Simulation summary

| Compound | Theory | Result |
|---|---|---|
| ⅔ CN + ⅓ As on the Si face of 3C-SiC(111) at −3% strain | HSE06 | ionisation potential 10.1 eV; electron affinity 8.08 eV |
| ⅔ F + ⅓ H on diamond (111) | Our DFT code (r2SCAN) | ionisation potential 6.66 eV; electron affinity 2.28 eV |
| diamond (111) terminated with 2/3 H and 1/3 OH under −3% strain | VASP (HSE06) | ionisation potential 4.26 eV |
| (2/3 CN + 1/3 P)/3C-SiC(111) (C face, ε = +1%) | VASP (HSE06) | ionisation potential 10.8 eV; electron affinity 8.58 eV |